## CeNiSn in Pnma
r2SCAN results
field gradient Vzz (Ni): 2.53 ×10²¹ V/m²
field gradient's asymmetry (Ni): 0.75
quadrupole coupling size (Ni): 9.91 MHz
highest NQR line (Ni): 5.39 MHz
field gradient Vzz (Sn): 5.13 ×10²¹ V/m²
field gradient's asymmetry (Sn): 0.71

## Pd₈SnP₂ in C2/m
r2SCAN results
field gradient Vzz (Sn): 7.36 ×10²¹ V/m²
field gradient's asymmetry (Sn): 0.23
field gradient Vzz (P): -1.63 ×10²¹ V/m²
field gradient's asymmetry (P): 0.19

## CuAuBi in P-3m1
r2SCAN+rVV10 results
field gradient Vzz (Cu): 1.92 ×10²¹ V/m²
field gradient's asymmetry (Cu): 0.00
quadrupole coupling size (Cu): 10.2 MHz
highest NQR line (Cu): 5.12 MHz
field gradient Vzz (Bi): -9.99 ×10²¹ V/m²
field gradient's asymmetry (Bi): 0.00

## 2H-BaMnO3 in P63/mmc
r2SCAN+U results
field gradient Vzz (Ba): 10.4 ×10²¹ V/m²
field gradient's asymmetry (Ba): 0.00
quadrupole coupling size (Ba): 59.4 MHz
highest NQR line (Ba): 29.7 MHz
field gradient Vzz (Mn): -1.94 ×10²¹ V/m²
field gradient's asymmetry (Mn): 0.00